Calculated properties

amorphous InGaZnO4, O atom (bonded to 1 In, 2 Ga and 1 Zn; 3.24 Å from the defect) at an O vacancy holding one H (charge -1; as H on metal; the missing O was bonded to 1 In, 1 Ga and 1 Zn; nearest metals In at 1.9 Å, Ga at 2.1 Å, Zn at 2.1 Å, Ga at 2.8 Å and Ga at 3.2 Å)
functional: r2SCAN
remark: not checked against measurements; a learned potential made the glass; it may ionize in a larger cell; metals trap two of the electrons, and in HSE06 such forms are almost never as stable as charge +1; without the cell's charged background, about 0.2 eV higher per unit of positive charge; with the core hole its sign may differ
initial-state chemical shift of the O 1s binding energy from its mean in the defect-free film: 0.48 eV
initial-state oxygen 1s core-electron binding energy minus that of the same atom without the defect: 0.01 eV